Calculated properties

GW (G0W0 from r2SCAN) gives neutral helium in an interstitial position in K2IrF6 (P-3m1, no. 164) (27-atom cell) (remark: doubtful) a calculated largest spacing between adjacent energy levels near the Fermi level of 3.256 eV. TM predicts that RhHg2 (P4/mmm) has an average DOS within approximately ±0.4 eV of the Fermi level of 0.420 states/eV per atom. SCAN predicts that BaAlGaB2O7 (R3, no. 146) has an electron effective mass m* of 0.55 m₀. HSE06 gives a (010)-oriented surface of Y2Ni2Ga (Immm, no. 71) (5.3 Å film) a calculated VBM–CBM gap of 0.00 eV. HSE06 predicts that a (010)-oriented surface of IrCu (C2/m, no. 12) (8.0 Å film) has a calculated VBM–CBM gap of 0.00 eV. BLYP predicts that Nb4MnFe3 (Im-3m) has an average DOS within approximately ±0.4 eV of the Fermi level of 0.909 states/eV per atom, a spin polarization around the Fermi energy of 44.49 % and a maximum local spin moment of 1.251 Bohr magnetons. HSE06 predicts that cobalt on the rhodium site in KRhTe2 (P-3m1, no. 164) (1 in 9) has a calculated largest spacing between adjacent energy levels near the Fermi level of 0.930 eV and a calculated energy separation between the highest filled and lowest empty states of 0.930 eV. r²SCAN gives a neutral ruthenium antisite on the nickel site (site 2 of 3) in Nb2Ru3Ni3Al4 (P1, no. 1) (36-atom cell, from the pure elements) a formation enthalpy of -0.53 eV. HSE06 gives a neutral lanthanum interstitial in La6Ga2NO (Fm-3m, no. 225) (30-atom cell) an average DOS within approximately ±0.4 eV of the Fermi level of 0.537 states/eV per atom. HISS+SOC gives a two-dimensional (2D) nanosheet of GaSBr (Pmn21, no. 31) (2 layers) a calculated VBM–CBM gap of 3.99 eV. vdW-DF2 predicts that Ag substituting for Ir (site 2 of 2) in MoIr2 (Pnma) (1 in 16) has an average DOS within approximately ±0.4 eV of the Fermi level of 0.660 states/eV per atom. r2SCAN+SOC predicts that a neutral Ir vacancy (site 1 of 2) in ZrTaIr6 (P4/mmm) (32-atom cell) has an average DOS within approximately ±0.4 eV of the Fermi level of 0.614 states/eV per atom. r2SCAN+SOC gives tin on the aluminum site in Mg3Zn8Al (R3m, no. 160) (1 in 4) (remark: doubtful: it includes the strain energy of another functional's geometry) a substitution energy of 0.34 eV. PBEsol predicts that AgGa2AsTe2 (I-4m2) (remark: doubtful: it relaxed to a cell whose proportions differ from the given one's by over 8%) has a single-crystal elastic constant C44 of 26.44 GPa, a Voigt-Reuss-Hill Poisson ratio ν_VRH of 0.330, a longitudinal wave velocity of the polycrystalline aggregate of 3.794 km/s, an isotropic aggregate V_S of 1.911 km/s and a Θ_D (elastic) of 211.4 K. HSE06 gives Sc3AgAu2Al3 (P31c) an E_form of -0.69 eV/atom. PBEsol+D3 predicts that a (010)-oriented surface of HgSnS (P21/m, no. 11) (11.9 Å film) has an IP of 4.24 eV. rev-vdW-DF2 predicts that lead on the tin site in MgCu2SnTe4 (I-42m, no. 121) (1 in 4) (remark: doubtful: it includes the strain energy of another functional's geometry) has a substitution energy of 0.45 eV. HSE06 predicts that Ag4AlGa3S8 (C2) has a mean bond length at the Ga site for 4-fold coordination of 2.288 angstrom and a mean bond length at the Al site for 4-fold coordination of 2.262 angstrom. HSE06 predicts that FrKScAgCl6 (F-43m) has a mean atomic volume of 28.9 Å^3/atom. r²SCAN gives a (110)-oriented surface of MgScNiCu (F-43m, no. 216) (6.6 Å film) an average DOS within approximately ±0.2 eV of the Fermi level of 0.735 states/eV per atom. MS-B86bl gives a neutral Zr interstitial in SrZrO3 (C2/m) (40-atom cell) (remark: doubtful: the moment doesn't fit the electron count, so bands are partly filled on this k-mesh) a net spin magnetization integrated over the cell of 1.334 Bohr magnetons and a maximum local spin moment of 0.472 Bohr magnetons. HSE06 predicts that germanium on the antimony site (site 1 of 2) in SnSb4Te7 (P-3m1, no. 164) (1 in 12) has a calculated largest spacing between adjacent energy levels near the Fermi level of 0.331 eV and a calculated energy separation between the highest filled and lowest empty states of 0.000 eV. LDA predicts that Ti4NbAl11 (P4mm, no. 99) has an average DOS within approximately ±0.4 eV of the Fermi level of 0.444 states/eV per atom. PET-MAD-S 1.6+D3(BJ) (machine-learned potential) predicts that lead on the indium site in In2Bi2Se5 (P-3m1, no. 164) (1 in 14) has a substitution energy of -0.23 eV.